Computed values

1. CuAu-I AlGaAs₂, Rh atom occupying an Al lattice site, ordered alloy: DFT (r2SCAN) (remark: the spin is unsure) Rh local moment for q = -2 (PAW sphere) 1.01 μB
2. YAG garnet, Rh atom occupying an Y lattice site: DFT (r2SCAN) (remark: the spin is unsure) Rh local moment for q = 0 (PAW sphere) 1.59 μB, Rh local moment for q = -1 (PAW sphere) 2.45 μB